Formula	Space group	System	experiment	Method	Result
Pt2 S2 Se1 Te1	No. 6	iodine substitutional on tellurium (ITe), 1/4 substitution	-	PBE+D3(BJ)	DOS within ~0.4 eV of E_F 0.302 states/eV per atom
Cd3 Te4 Zn1	No. 215	selenium substitutional on tellurium (SeTe), 1/16 substitution	-	PBE	substitution energy -0.3 eV
Al1 Cd3 Ga1 O8 Sn1	No. 8	-	-	PBE	excess enthalpy over a mechanical mixture of Cm Cd₃Ga₂SnO₈ and Cm Cd₃Al₂SnO₈ 3.034 meV atom⁻¹
MgF2	-	(100) film, about 9 Å thick, with Cl for the outermost F	-	HSE06@PBE	ionization energy 8.2 eV
Be4La2YScO10	P1	-	-	SevenNet-l3i5 (machine-learned potential)	volume 11 Å^3/atom
Mo1 N2 Ta1	No. 164	-	-	PBE	unit cell dimension a 2.896 Å; c lattice constant 5.789 Å
Hf1 S4 Sn1	No. 88	-	-	PBE	calculated minimum direct band gap 0.518 eV
TiO₂ (anatase)	-	(100) surface plane, 7.6 Å slab	bulk TiO2 (anatase, I41/amd): band gap 3.2 eV (bulk)	HSE06	calculated energy band gap 3.9 eV